First-principles data

Q: What does r²SCANh give for Cu2BeGeS4 in I-4, no. 82?
A: The magnetic moment is 0.00 μB/atom.

Q: What does r²SCAN+rVV10 give for BaCaBi in P4/nmm, no. 129 (remark: the magnetic order is undecided)?
A: The magnetic moment is 0.33 μB/atom.